gas-phase ion-pair formation e⁻ + ZnEt(OEt) → ZnEt⁺ + OEt⁻ + e⁻ by CCSD(T)//ωB97X-D3(BJ) (remark: not checked against measurements) → 0 K thermochemical threshold energy 9.18 eV
bare C54-TiSi2(001), C atom (bonded to H and 2 C; one of 4 alike) of intact adsorbed RuCp2, coverage 0.64 per nm² by r²SCAN ΔSCF on r²SCAN+rVV10 geometries (remark: not checked against measurements; the thin slab distorts; the surface is metastable, as it has a lower form; partly dissociated, with a bond stretched by over 18%) → initial-state part of the C 1s shift (relative to C bonded to H, 2 C and Ru in gaseous RuCp2, after adding the adsorbate-free surface's work function) -0.31 eV
clean (111) surface of platinum, reaction Hf(NMe2)4 → C8H23HfN4* + H* (by C-H scission; Hf(NMe2)4 = tetrakis(dimethylamido)hafnium) at a full inhibitor layer of trimethoxy(propyl)silane (bound by Si(nPr)(OMe)3 → SiC6H15O3* + ½ H2; 1.8 per nm²), less one molecule per cell,, cell footprint 1.67 nm² by rev-vdW-DF2//r²SCAN+rVV10 (remark: not checked against measurements) → transition-state energy relative to the separated reactants -1.89 eV, surface reaction barrier starting from the adsorbed state 0.84 eV, change in transition-state energy on inhibition, inhibited minus uninhibited, most favourable site on each surface 0.87 eV, ΔE, separated reactants → adsorbed products -2.71 eV
4H-silicon carbide, O_i–Ga_Si, 4H polytype, charge +1, Cs symmetry, local vibrational mode: the highest of 3, mainly a stretch of C-O by r²SCAN → fractional contribution to the mode kinetic energy from a C neighbour 1.31 Å away from the O of the defect 0.55, KE(defect O)/KE(mode) 0.43, polar angle θ of the displacement relative to c (defect O) 37 deg
dissociation of gaseous FeO(OH)2 into FeO(OH) and OH by PBE0-D3(BJ)//ωB97X-D3(BJ) (remark: not checked against measurements; the double hybrid and the other functionals disagree; a ground state's spin is unsure) → BDE at 0 K 2.82 eV
amorphous SiO2 with 4.1 OH per nm², isopropoxodimethylaluminium adsorbed on a full inhibitor layer of (dimethylamino)trimethylsilane (bound by SiMe3(NMe2) + H* → SiC3H9* + C2H7N; 2.8 per nm²), 1.45 nm² cell by HSE06-D3(BJ)//r²SCAN+rVV10 (remark: not checked against measurements; one patch of a glass that a learned potential made; the slab has a lower form) → ΔE_ads for the molecularly adsorbed state (negative = stable) -0.70 eV
a single Ir adatom on Ta(100) by transition-state theory on r²SCAN+rVV10 (remark: this method missed its lab check on barriers) → jump rate per path along the easiest diffusion direction at 25 °C 1.2e-28 s⁻¹, jump rate per path along the easiest diffusion direction at 100 °C 1.5e-20 s⁻¹, jump rate per path along the easiest diffusion direction at 250 °C 2.6e-11 s⁻¹, jump rate per path along the easiest diffusion direction at 400 °C 3.5e-06 s⁻¹
ScAl7N8 (Cm), As_i, ordered phase of the alloy by G0W0 from r²SCAN + r²SCAN relaxation energies (remark: a lower state may be missing; an unsure finite-size correction; the host's gap may be too narrow; not converged with the cell's size; not checked against measurements) → charge-state transition level (5+/3+) referenced to the VBM 1.48 eV
polycrystalline bcc W interconnect line with no liner, AR = 2 (depth/width), T = 295 K, fully diffuse walls (p = 0), grain size equal to line width by PBEsol + SOC + a Boltzmann-Landauer line model (remark: not checked against measurements; some of the line model's inputs missed their lab checks) → line resistance per unit length at 8 nm trench width 2700 Ω/μm, line resistance per unit length at 10 nm trench width 1440 Ω/μm, line resistance per unit length at 15 nm trench width 463 Ω/μm, line resistance per unit length at 20 nm trench width 211 Ω/μm, line resistance per unit length at 50 nm trench width 19.5 Ω/μm
an adlayer of CO on Si-terminated IrSi(011) (axes b < a < c), 1.57 nm² cell by optB88-vdW//rev-vdW-DF2 (remark: not checked against measurements; lies above a mixture of thinner and denser layers in rev-vdW-DF2) → adsorption energy per adsorbate averaged over the adlayer, 6.4 per square nanometre, negative if bound -1.25 eV, adsorption energy per adsorbate averaged over the adlayer, 7.6 per square nanometre, negative if bound -1.15 eV
bare Si(100), with buckled dimers (p(2×2)), etch step CH3Cl(g) → CH3 (on 1 Si) + Cl (on 1 Si) (CH3Cl breaking its C-Cl bond), 1.18 nm² cell by r²SCAN+rVV10 (remark: not checked against measurements) → E(TS) − E(adsorbed state) 0.15 eV, transition-state energy relative to the separated reactants -0.53 eV, reverse activation barrier, E_a,rev 2.78 eV
regular Hf-O bond near the interface of amorphous HfO2 on monolayer WSe2, 2.4 Å into the amorphous HfO2 from interface 1, total charge 0, reaction: Hf-O + H2O → Hf-OH + H-O by HISS (remark: one path at one site in one model; not checked against measurements) → initial-state energy on the reaction path, measured from the bare neutral site and isolated H2O -0.44 eV, saddle-point energy relative to the neutral site and H2O at infinite separation 0.63 eV